* intermediate minimum on the potential energy surface for the gas-phase ligand exchange HfF4 + SnCl4 → HfClF3 + SnCl3F, singlet state, after bond formation but before bond cleavage: ωB97X-D3(BJ) Hf–F distance (bond broken in the reaction) 1.99 Å, Hf-F Mayer bond order (bond broken by the reaction) 0.67, Sn–Cl distance (bond broken in the reaction) 2.36 Å, Sn-Cl Mayer bond order (bond broken by the reaction) 0.79, Hf–Cl distance (bond formed in the reaction) 2.75 Å, Hf-Cl Mayer bond order (bond formed by the reaction) 0.31